{"compound": "NbCrTe5", "space_group": "P2_1/m", "system": "(001) facet, 20.1 Å film", "method": "HISS", "N(E) within ~0.2 eV of EF [states/eV per atom]": 0.146, "spin polarisation of the electronic states near the Fermi level [%]": 10.37, "largest single-site spin moment (m_max) [Bohr magnetons]": 3.343}
{"compound": "NbTaMo7", "space_group": "Fmm2", "method": "BEEF-vdW", "N(E) within ~0.4 eV of EF [states/eV per atom]": 0.556, "ΔE_mix vs. I4/mmm NbMo8 and I4/mmm NbTa8 [meV atom⁻¹]": -43.46}
{"compound": "Li4Be2SnGe", "space_group": "P-4m2", "method": "HSE", "volumetric mass density [g/cm^3]": 3.670, "average nearest-neighbor distance [angstrom]": 2.563, "average distance between Sn and its 8 nearest neighbours [angstrom]": 2.643, "average distance between Ge and its 8 nearest neighbours [angstrom]": 2.544}
{"compound": "Sr5S4Se", "space_group": "C2/m", "system": "(100) surface, 18.4 Å film", "method": "r²SCAN", "electron affinity (EA) [eV]": 2.29}